Calculated properties

Crystal & System & Functional & Remark & Result \\
\hline
O$_{3}$/Ir(211) (methylcyclopentadienyl precoverage 1.6 nm⁻²) & 1.82 nm² of surface per periodic cell & r²SCAN+rVV10//rev-vdW-DF2 & the same calculation in rev-vdW-DF2 missed its lab check on clean surfaces; includes a transfer of charge that depends on the cell, and is probably overstated; an adsorbed state may be short-lived; only a state on top of the layer, and a chemisorbed one may have been missed; it may split as it lands & adsorption energy (negative if bound) -0.96 eV \\
O2 adsorbed on Ru(0001) precovered with 1.9 Me-amd per nm² & 1.59 nm² cell, Me-amd: N,N'-dimethylacetamidinate & rev-vdW-DF2 & this method missed its lab check on clean surfaces; an adsorbed state may be short-lived; only a state on top of the layer, and a chemisorbed one may have been missed & adsorption energy (negative if bound) -0.40 eV \\
Co(acac)2 adsorbed on Co/Si-terminated CoSi(100) precovered with 3.8 I per nm² & 1.56 nm² cell, acac: acetylacetonate & rev-vdW-DF2 & this method missed its lab check on clean surfaces; a pose with a barely broken bond is lower; an adsorbed state may be short-lived; the search may have missed a lower arrangement of the layer & adsorption energy (negative if bound) -2.02 eV; change in adsorption energy from the clean surface (positive if weaker) 0.88 eV \\
SiHCl3 adsorbed on Ni/Si-terminated NiSi(111) precovered with 1.3 iPr-amd per nm² & 1.54 nm² cell, iPr-amd: N,N'-diisopropylacetamidinate & optB88-vdW//rev-vdW-DF2 & the same calculation in rev-vdW-DF2 missed its lab check on clean surfaces & adsorption energy (negative if bound) -0.65 eV \\
SiH$_{4}$(ads) on Br-precovered Mo(321) with an Br areal density of 6.3 × 10^14 cm⁻² & 1.11 nm² of surface per periodic cell & r²SCAN+rVV10//rev-vdW-DF2 & the same calculation in rev-vdW-DF2 missed its lab check on clean surfaces; the layer rearranges into a higher form than its reference, and a lower one may exist; an adsorbed state may be short-lived; it may split as it lands & adsorption energy (negative if bound) -1.03 eV \\
HNMe2 + clean IrO$_{2}$(110) adsorption system & molecularly adsorbed at 0.83 per nm² & vdW-DF2 & the same calculation in r2SCAN+rVV10 missed its lab check; the thin slab distorts & adsorption energy (negative if bound) -2.51 eV \\
EtOH adsorbed on Ge(110), with one H on each top Ge atom & molecularly adsorbed at 0.74 per nm² & ωB97M-V//r²SCAN+rVV10 & not checked against measurements & adsorption energy (negative if bound) -0.28 eV \\
CH$_{3}$ adsorbed on the CH$_{2}$CHCH$_{2}$-precovered Si-terminated CoSi$_{2}$(111) surface (6.3 CH$_{2}$CHCH$_{2}$/nm²) & 1.12 nm² of surface per periodic cell & r²SCAN+rVV10//rev-vdW-DF2 & the same calculation in rev-vdW-DF2 missed its lab check on clean surfaces; the surface itself rearranges; the search may have missed a lower arrangement of the layer & adsorption energy (negative if bound) -1.75 eV; change in adsorption energy from the clean surface (positive if weaker) 0.58 eV \\